Simulation summary

A substitutional Be impurity at the Ga site (Be(Ga)) in alpha-GaN (charge 0, spin 1/2, about C3v symmetry, nucleus: Ga with 4 N at 1.95 to 1.97 Å, 5.13 Å from the atom with the most spin, mean of 3 alike) was studied in r2SCAN on HSE06 geometries (remark: the isotropic part lacks core polarization; in a test radical the isotropic part was over 25% off the all-electron value), where its Fermi contact term for ⁶⁹Ga equals -5.21 MHz and its b(⁶⁹Ga) (axial hf term, A∥ = a + 2b) equals 1.72 MHz.

Within DD-PBE0 on HSE06 geometries, a substitutional Pt impurity at the Ga site (Pt(Ga)) in beta-Ga2O3 (C2/m, monoclinic) (charge 0, spin 1/2, on the Ga site with 6 O at a mean 2.00 Å, about C1 symmetry, nucleus: Ga with 6 O at 1.89 to 2.11 Å, 3.1 Å from the atom with the most spin) (remark: the isotropic part lacks core polarization) is found to have a Fermi contact term for ⁶⁹Ga of -22.8 MHz and a b(⁶⁹Ga) (axial hf term, A∥ = a + 2b) of 0.59 MHz.

Within DD-PBE0 on HSE06 geometries, the Ga–vacancy complex (Ga(Al)–V(N)) in wurtzite AlN (charge +2, spin 1/2, about Cs symmetry, nucleus: Ga with 3 N at 1.89 to 1.90 Å, part of the defect and with the most spin) (remark: the isotropic part lacks core polarization) is found to have a Fermi contact term for ⁶⁹Ga of 152 MHz and a b(⁶⁹Ga) (axial hf term, A∥ = a + 2b) of 40.2 MHz.

The Li–Li complex (Li(Zn)–Li(Zn)) in Ga1 In1 O4 Zn1 (P2/m, monoclinic) (Ga and Zn ordered in rows, charge -1, spin 1/2, about Cs symmetry, nucleus: Ga with 4 O at 1.84 to 1.86 Å, 2.64 Å from the atom with the most spin) was studied in PBEsol on HSE06 geometries (remark: the isotropic part lacks core polarization), where its Fermi contact term for ⁶⁹Ga equals -27.2 MHz and its b(⁶⁹Ga) (axial hf term, A∥ = a + 2b) equals -0.09 MHz.

Within DFT-HSE06, a substitutional Ir impurity at the Ga site (Ir(Ga)) in ZB GaAs (charge 0, spin 1, about Cs symmetry, nucleus: Ga with 4 As at 2.45 Å, 4.05 Å from the atom with the most spin, mean of 2 alike) (remark: the ground state is unsure; the isotropic part lacks core polarization) is found to have a Fermi contact term for ⁶⁹Ga of 45.9 MHz and a b(⁶⁹Ga) (axial hf term, A∥ = a + 2b) of 3.49 MHz.

Within PBEsol on HSE06 geometries, Ga on Al's site next to La on Al's site in alpha-Al2O3 (R-3c) (charge +1, spin 1/2, about C1 symmetry, nucleus: Ga with 5 O at 1.82 to 2.12 Å, part of the defect, 2.36 Å from the atom with the most spin) (remark: the isotropic part lacks core polarization) is found to have a Fermi contact term for ⁶⁹Ga of -32.4 MHz and a b(⁶⁹Ga) (axial hf term, A∥ = a + 2b) of -0.67 MHz.

Within DFT-HSE06, Pd on Ga's site in zinc-blende GaP (F-43m) (charge 0, spin 3/2, about Td symmetry, nucleus: Ga with 4 P at 2.36 to 2.37 Å, 3.84 Å from the atom with the most spin, mean of 12 alike) (remark: the ground state is unsure; the isotropic part lacks core polarization) is found to have a Fermi contact term for ⁶⁹Ga of 5.03 MHz and a b(⁶⁹Ga) (axial hf term, A∥ = a + 2b) of 1.79 MHz.